{"formula": "Hf₅Al", "sg": "Cmmm, no. 65", "xc": "r2SCAN", "average volume of hafnium atoms by Bader partitioning [Å^3]": 20.8, "average volume of aluminum atoms by Bader partitioning [Å^3]": 22.2}
{"formula": "NbTcP", "sg": "Pnma, no. 62", "xc": "r2SCAN", "interband contribution to ε2 at 3 eV": 21, "interband contribution to ε2 at 5 eV": 12}
{"formula": "FrCuNpSe₃", "sg": "Cmcm, no. 63", "xc": "r2SCAN+rVV10", "occupied Se 4p band centre relative to the VBM [eV]": -2.30}
{"formula": "CsMgPS₄", "sg": "P2₁/m, no. 11", "xc": "r2SCAN+rVV10", "effective mass of electrons [m_e]": 0.71}
{"formula": "ScRu2Al2", "sg": "P4/mbm", "case": "99Ru Mössbauer spectrum", "xc": "r2SCAN", "δIS (Ru, rel. to Ru metal) [mm/s]": -0.31, "Ru quadrupole interaction eQV_zz [mm/s]": 0.68, "Ru-site Vzz [×10²¹ V/m²]": 8.74, "Ru quadrupolar asymmetry parameter ηQ": 0.91}
{"formula": "AgInCr₂O₈·2H₂O", "sg": "P1̄, no. 2", "xc": "r2SCAN", "number of electrons in occupied 4d states per Ag atom": 9.8, "occupied Ag 4d band centre relative to the VBM [eV]": -1.37, "number of electrons in occupied 5s states per In atom": 0.5, "occupied In 5s band centre relative to the VBM [eV]": -7.06, "number of electrons in occupied 5p states per In atom": 0.7, "occupied In 5p band centre relative to the VBM [eV]": -5.19}
{"formula": "Ag₂SnSe₃", "sg": "Imm2, no. 44", "xc": "r2SCAN+rVV10", "average Bader charge of Ag [e]": 0.33, "average Bader charge of Sn [e]": 1.23, "average Bader charge of Se [e]": -0.63}
{"formula": "MgPt₂AuO₆", "sg": "Cmmm, no. 65", "xc": "r2SCAN", "reflectance at 450 nm [%]": 31, "reflectance at 550 nm [%]": 27, "reflectance at 633 nm [%]": 23, "reflectance at 650 nm [%]": 22}
{"formula": "MgNi₆In₆", "sg": "Immm, no. 71", "xc": "r2SCAN", "density of states at the Fermi energy [per eV per atom]": 0.40}
{"formula": "BaMg2Zn9", "sg": "R-3m", "xc": "r2SCAN", "interband contribution to ε2 at 0.5 eV": 101, "interband contribution to ε2 at 0.75 eV": 77, "interband contribution to ε2 at 1 eV": 66, "interband contribution to ε2 at 1.25 eV": 53, "interband contribution to ε2 at 1.5 eV": 42, "interband contribution to ε2 at 2 eV": 38}
{"formula": "Y3MgAlS7", "sg": "P63", "xc": "r2SCAN shifted to the HSE06 gap", "real part of the refractive index at 589 nm with the electric field perpendicular to c": 2.54, "index of refraction for c-polarized light (589 nm)": 2.55}
{"formula": "LaScMgIn", "sg": "F4̄3m, no. 216", "xc": "r2SCAN", "interband contribution to ε2 at 3 eV": 15, "interband contribution to ε2 at 5 eV": 5.3}
{"formula": "Sr₂WO₅", "sg": "C2/c, no. 15", "xc": "r2SCAN shifted to the HSE06 gap", "refractive index (589 nm, 3° from c)": 2.05, "refractive index at 589 nm for light polarized along b": 2.11, "refractive index at 589 nm nearly normal to the bc plane": 2.12}
{"formula": "CaPd₅Sb₃", "sg": "Cmcm, no. 63", "xc": "r2SCAN", "average volume of calcium atoms by Bader partitioning [Å^3]": 16.2, "average volume of palladium atoms by Bader partitioning [Å^3]": 19.4, "average volume of antimony atoms by Bader partitioning [Å^3]": 25.2}
{"formula": "LaTaS₄", "sg": "I4₁/amd, no. 141", "xc": "r2SCAN+rVV10", "mean atomic volume [Å³/atom]": 28.1}
{"formula": "LaPu₂H₈", "sg": "Immm, no. 71", "xc": "r2SCAN", "formation energy from the elements [eV per atom]": -0.63}
{"formula": "Cs₆OCl₄", "sg": "R3̄c, no. 167", "xc": "HSE06", "calculated Eg (direct) [eV]": 3.36, "calculated band gap including spin-orbit coupling [eV]": 3.36}
{"formula": "Ca(IO₃)₂·H₂O", "sg": "P2₁/c, no. 14", "xc": "r2SCAN", "average volume of calcium atoms by Bader partitioning [Å^3]": 11.8, "average volume of hydrogen atoms by Bader partitioning [Å^3]": 2.0, "average volume of iodine atoms by Bader partitioning [Å^3]": 17.0, "average volume of oxygen atoms by Bader partitioning [Å^3]": 15.6}
{"formula": "Y4Cu3O4S4", "sg": "I-42m", "xc": "r2SCAN", "orbital-resolved DOS at EF for Y 4d (eV⁻¹ per Y atom)": 0.042, "orbital-resolved DOS at EF for Cu 3d (eV⁻¹ per Cu atom)": 0.79, "orbital-resolved DOS at EF for O 2p (eV⁻¹ per O atom)": 0.058, "orbital-resolved DOS at EF for S 3p (eV⁻¹ per S atom)": 0.77}
{"formula": "CeOs₂Si₂", "sg": "I4/mmm, no. 139", "xc": "r2SCAN", "reflectance at 450 nm [%]": 43, "reflectance at 550 nm [%]": 43, "reflectance at 633 nm [%]": 47, "reflectance at 650 nm [%]": 48}
{"formula": "La₆MgCu₂", "sg": "Immm, no. 71", "xc": "r2SCAN", "plasma frequency [eV]": 1.87, "RMS Fermi velocity [×10⁵ m/s]": 1.97, "ρ0 × λ [×10⁻¹⁶ Ω m²]": 29.7, "smallest intraband plasma frequency [eV]": 1.77, "maximum Drude plasma frequency [eV]": 1.99, "ρλ along the most favorable axis [×10⁻¹⁶ Ω m²]": 27.1}
{"formula": "C₂₆H₃₆B₁₀O₈", "sg": "P1̄, no. 2", "xc": "r2SCAN+rVV10", "effective hole mass along a direction tilted 12° from the c axis [m_e]": 0.71, "hole band mass in a direction inclined at 18° to [100] [m_e]": 5.0}
{"formula": "NbBi", "sg": "Pmma, no. 51", "xc": "r2SCAN+rVV10", "density of states at the Fermi energy [per eV per atom]": 0.60}
{"formula": "Cs₂ZrMo₃O₁₂", "sg": "C2/c, no. 15", "xc": "r2SCAN", "r²SCAN bandgap excluding SOC [eV]": 4.08}
{"formula": "CuVF₆", "sg": "P1̄, no. 2", "xc": "r2SCAN", "effective mass mn* for electrons 8° away from [101̄] [m_e]": 1.8, "effective mass mn* for electrons 12° away from [101] [m_e]": 4.4, "electron effective mass at 3° from the normal to the ac plane [m_e]": 15}
{"formula": "Ag2GeTe3", "sg": "Imm2", "xc": "r2SCAN+rVV10", "reflectance at 450 nm [%]": 31, "reflectance at 550 nm [%]": 28, "reflectance at 633 nm [%]": 27, "reflectance at 650 nm [%]": 27}
{"formula": "La3RuAg2", "sg": "Immm", "xc": "r2SCAN", "L* value": 78, "a* value": 6, "colour coordinate b*": 2, "chroma in the CIE L*a*b* colour space": 6}
{"formula": "Pd₆InSb₂", "sg": "P6̄2m, no. 189", "xc": "r2SCAN", "In-site Vzz [×10²¹ V/m²]": 6.14, "In quadrupolar asymmetry parameter ηQ": 0.00, "abs(CQ) for In [MHz]": 115, "highest pure quadrupole resonance frequency of indium [MHz]": 19.1, "Sb-site Vzz [×10²¹ V/m²]": 17.6, "Sb quadrupolar asymmetry parameter ηQ": 0.00}
{"formula": "Zr₈Pt₃Ag", "sg": "P4/mmm, no. 123", "xc": "r2SCAN", "N(EF) including spin-orbit coupling [per eV per atom]": 0.49}
{"formula": "La₅MgZn₆", "sg": "Immm, no. 71", "xc": "r2SCAN", "B [GPa]": 44.5}
{"formula": "LaRh", "sg": "Cmcm, no. 63", "xc": "r2SCAN", "bulk modulus K [GPa]": 80}
{"formula": "PaPuMoO₆", "sg": "P3̄1c, no. 163", "xc": "HSE06", "calculated energy gap [eV]": 0.92}